| Formula | System | Method | Remark | Singlet–triplet electronic energy gap (ES − ET) [eV] |
|---|---|---|---|---|
| gaseous Ni(O2CH)⁺ | triplet, cation of: (formato)nickel | PBE0-D3(BJ)//ωB97X-D3(BJ) | the singlet is spin-contaminated, so the true gap may differ much | 0.33 |
| gaseous TaFCl⁺ | triplet, cation of: chlorofluorotantalum | ωB97M-V//ωB97X-D3(BJ) | the singlet is spin-contaminated, so the true gap is probably about twice this | 0.16 |
| gaseous Os(OH)2 | name: dihydroxoosmium | PBE0-D3(BJ)//ωB97X-D3(BJ) | the singlet is spin-contaminated, so the true gap may differ much; a ground state's spin is unsure | 0.18 |
| gaseous Mo(O)HCl | name: chlorohydridooxomolybdenum | B2GP-PLYP-D3(BJ)//ωB97X-D3(BJ) | the singlet is spin-contaminated, so the true gap is probably about twice this | 0.31 |
| gaseous RhCl(CO) | name: carbonylchlororhodium | ωB97M-V//ωB97X-D3(BJ) | the singlet is spin-contaminated, so the true gap may differ much; a ground state's spin is unsure | 0.13 |
| gaseous IrH2F2⁺ | triplet, rearranged, cation of: difluorodihydridoiridium | ωB97M-V//ωB97X-D3(BJ) | the singlet is spin-contaminated, so the true gap is probably about twice this | 0.29 |
| gaseous NiO | name: nickel monoxide | PBE0-D3(BJ)//ωB97X-D3(BJ) | the singlet is spin-contaminated, so the true gap is probably about twice this | 0.44 |
| gaseous RhCp2⁻ | triplet, anion of: bis(cyclopentadienyl)rhodium | PBE0-D3(BJ)//ωB97X-D3(BJ) | the singlet is spin-contaminated, so the true gap is probably about twice this | 0.24 |
| gaseous NHF⁻ | triplet, in loosely held pieces, anion of: fluorohydridonitrogen | B2GP-PLYP-D3(BJ)//ωB97X-D3(BJ) | - | 0.47 |
| gaseous B(vinyl)2⁻ | triplet, anion of: divinylboron | B2GP-PLYP-D3(BJ)//ωB97X-D3(BJ) | the singlet is spin-contaminated, so the true gap is probably about twice this | 0.07 |
| gaseous ZrHCl | name: chlorohydridozirconium | r²SCAN-D4//ωB97X-D3(BJ) | the singlet is spin-contaminated, so the true gap is probably about twice this | 0.16 |
| gaseous Ir(PMe3)⁺ | triplet, cation of: (trimethylphosphine)iridium | PBE0-D3(BJ)//ωB97X-D3(BJ) | the singlet is spin-contaminated, so the true gap is probably about twice this | 0.24 |
| gaseous Cu(OH)2⁺ | triplet, cation of: dihydroxocopper | B2GP-PLYP-D3(BJ)//ωB97X-D3(BJ) | the singlet is spin-contaminated, so the true gap is probably about twice this | 0.06 |
| gaseous Rh(NH3)⁻ | triplet, anion of: amminerhodium | ωB97M-V//ωB97X-D3(BJ) | the singlet is spin-contaminated, so the true gap is probably about twice this; more diffuse functions might bind the anion more; the ion is at best metastable | 0.29 |
| gaseous TaHCl⁺ | triplet, cation of: chlorohydridotantalum | r²SCAN-D4//ωB97X-D3(BJ) | the singlet is spin-contaminated, so the true gap is probably about twice this | 0.21 |
| gaseous ZrCl2 | name: zirconium dichloride | B2GP-PLYP-D3(BJ)//ωB97X-D3(BJ) | the singlet is spin-contaminated, so the true gap is probably about twice this | 0.15 |
| gaseous IrO⁻ | triplet, anion of: iridium monoxide | r²SCAN-D4//ωB97X-D3(BJ) | the singlet is spin-contaminated, so the true gap is probably about twice this | 0.26 |
| gaseous ZrClBr2⁻ | triplet, anion of: dibromochlorozirconium | ωB97M-V//ωB97X-D3(BJ) | the singlet is spin-contaminated, so the true gap may differ much; a ground state's spin is unsure | 0.00 |
| gaseous Zr(OEt)⁻ | triplet, anion of: ethoxozirconium | r²SCAN-D4//ωB97X-D3(BJ) | the singlet is spin-contaminated, so the true gap is probably about twice this | 0.15 |
| gaseous AuI2⁺ | triplet, cation of: gold diiodide | r²SCAN-D4//ωB97X-D3(BJ) | the singlet is spin-contaminated, so the true gap is probably about twice this; a ground state's spin is unsure | 0.16 |
| gaseous TiF2(NMe2)⁻ | triplet, anion of: (dimethylamido)difluorotitanium | PBE0-D3(BJ)//ωB97X-D3(BJ) | a ground state's spin is unsure | 0.22 |
| gaseous MoCl4(NH2)⁻ | triplet, anion of: amidotetrachloromolybdenum | r²SCAN-D4//ωB97X-D3(BJ) | the singlet is spin-contaminated, so the true gap is probably about twice this | 0.39 |
| gaseous TaHCl2 | name: dichlorohydridotantalum | r²SCAN-D4//ωB97X-D3(BJ) | the singlet is spin-contaminated, so the true gap is probably about twice this | 0.14 |
| gaseous IrHCl2 | name: dichlorohydridoiridium | PBE0-D3(BJ)//ωB97X-D3(BJ) | the singlet is spin-contaminated, so the true gap is probably about twice this | 0.22 |
| gaseous CrOBr2 | name: dibromooxochromium | PBE0-D3(BJ)//ωB97X-D3(BJ) | the singlet is spin-contaminated, so the true gap is probably about twice this | 0.42 |
| gaseous RhF2⁺ | triplet, cation of: rhodium difluoride | PBE0-D3(BJ)//ωB97X-D3(BJ) | the singlet is spin-contaminated, so the true gap is probably about twice this | 0.34 |
| gaseous MoF3Cl | name: chlorotrifluoromolybdenum | B2GP-PLYP-D3(BJ)//ωB97X-D3(BJ) | the singlet is spin-contaminated, so the true gap is probably about twice this | 0.41 |
| gaseous RhCl(PF3) | name: chloro(trifluorophosphine)rhodium | PBE0-D3(BJ)//ωB97X-D3(BJ) | a ground state's spin is unsure | 0.20 |
| gaseous BiS⁻ | triplet, anion of: bismuth monosulfide | PBE0-D3(BJ)//ωB97X-D3(BJ) | the singlet is spin-contaminated, so the true gap is probably about twice this | 0.21 |
| gaseous Ni(OH)⁺ | triplet, cation of: hydroxonickel | r²SCAN-D4//ωB97X-D3(BJ) | the singlet is spin-contaminated, so the true gap is probably about twice this | 0.46 |
| gaseous Si(SiCl3)⁻ | triplet, anion of: (trichlorosilyl)silicon | PBE0-D3(BJ)//ωB97X-D3(BJ) | the singlet is spin-contaminated, so the true gap is probably about twice this | 0.22 |
| gaseous Sn(hmds)⁻ | triplet, anion of: (bis(trimethylsilyl)amido)tin | r²SCAN-D4//ωB97X-D3(BJ) | the singlet is spin-contaminated, so the true gap is probably about twice this | 0.20 |